- VPbAsO6(11-20) [P312], 10.0 Å film: HISS+SOC (remark: doubtful: it includes the strain energy of another functional's geometry) E_surf 0.15 J/m²
- PtHfSr(100) [P4/nmm], 4.7 Å film: DFT (LDA) (remark: doubtful: it includes the strain energy of another functional's geometry) E_surf 1.30 J/m²
- Zr4ZnGa [P4/mcc], (101) surface, 8.2 Å film: DFT (r2SCAN) E_surf 1.73 J/m²
- Hf2CSe MAX phase(11-20), 6.8 Å film: HSEsol (remark: doubtful: it includes the strain energy of another functional's geometry) E_surf 2.48 J/m²
- Ga2Ca2Sr(100) [I4/mmm], 14.5 Å film: SCAN+rVV10 (remark: doubtful: it includes the strain energy of another functional's geometry) E_surf 0.63 J/m²
- CoLaSb2(101) [P4/nmm], 11.9 Å film: HSE03 (remark: doubtful: it includes the strain energy of another functional's geometry) E_surf 0.76 J/m²
- HfPtPdCu [I-4m2], (100) surface, 5.9 Å film: DFT (r2SCAN) E_surf 2.22 J/m²
- InGa2AlO6 [C2/c], (001) surface, 7.8 Å film: MACE-MPA-0 (machine-learned potential) E_surf 1.16 J/m²